First-principles data

ZnS [P63mc]
functional: vdW-DF2
calculated energy band gap: 2.0 eV
observed: ZnS (sphalerite, F-43m): band gap 3.7 eV (0 K)

ordered FeSn0.8Si0.2 [P4/mmm]
functional: r²SCAN
calculated energy band gap: 0.0 eV

Ta11Cr [Cmmm], at 4 GPa
functional: mBEEF
calculated energy band gap: 0.0 eV

Gd2Mn2O7 [C2/m], -1.2% uniaxial strain along [100]
functional: HSE
calculated energy band gap: 0.0 eV